{"compound": "MnFeNiGa", "space_group": "F-43m, cubic", "system": "pressurized to 10 GPa", "method": "DFT-PBEsol", "V/N [Å³ per atom]": 10.9}